Computed values

1. SnLu$_2$ (P6$_3$/mmc, #194): DFT-HSE06 formation energy from the elements -0.52 eV atom⁻¹
2. HgP$_2$ (Pna2$_1$, #33): HLE17 m$_e$* 0.25 m₀
3. L12 Ni$_3$Ge: DFT (LDA) volume per atom 10.7 A^3/atom
4. CuWTa$_2$ (Fm$\bar{3}$m, #225): AM05 lowest ω$_{opt}$(Γ) (< 0 if imaginary) 135.1 1/cm
5. BiYO$_2$S (P3m1, #156): RPA@r2SCAN (remark: doubtful: it includes the strain energy of another functional's geometry) formation energy from the elements -2.29 eV atom⁻¹
6. Cu$_2$RhMg (P4/mmm, #123): PET-OMat-S (machine-learned potential) (remark: without LO-TO splitting) top zone-centre optical mode 317 1/cm
7. SnGe$_4$SSe$_4$ (R3m, #160): DFT (LDA) (remark: doubtful: it includes the strain energy of another functional's geometry) formation energy from the elements -0.30 eV atom⁻¹
8. Ge$_6$S$_2$Te$_3$Se (Cm, #8): DFT-HSE06 (remark: doubtful: it relaxed to a cell whose proportions differ from the given one's by over 8%) calculated direct gap E$_g$,dir 1.124 eV, hole effective mass (harmonic mean over directions) 0.298 m₀
9. NiB$_2$ (Pmmn, #59): DFT-r2SCAN formation energy from the elements 0.03 eV atom⁻¹
10. Zr$_2$TaSi$_3$C$_6$ (P3m1, #156): rMS-RPBEl volume per atom 13.0 A^3/atom
11. Ni2In3Sn (Fmm2): DFT-r2SCAN (remark: doubtful) excess enthalpy over a mechanical mixture of I4/mcm NiIn$_2$ and I4/mcm NiSn$_2$ -9.643 meV/atom
12. In$_2$AuAgZr$_8$ (C2/m, #12), +3% biaxial strain in the (001) plane: OFR2 calculated band gap E$_g$ 0.00 eV